Within r2SCAN+rVV10, BePH in C2/m is found to have an electron mass (along b) of 0.34 m_e, an electron mass (at 6° from the normal to the ab plane) of 0.51 m_e and an electron mass (at 6° from a) of 1.3 m_e.
Within r2SCAN+rVV10, MnCaBaTe3 in #63 is found to have an electron mass (along a) of 0.38 m_e, an electron mass (along b) of 0.65 m_e and an electron mass (along c) of 0.72 m_e.